Calculated properties

At the DFT-r2SCAN level, NdZnPO (space group No. 166) shows a shear modulus μ of 57 GPa and a Young modulus of 145 GPa.
According to DFT-r2SCAN, Be₂Te₃O₈ (space group No. 15) has a shear modulus μ of 22 GPa and a Young modulus of 54 GPa.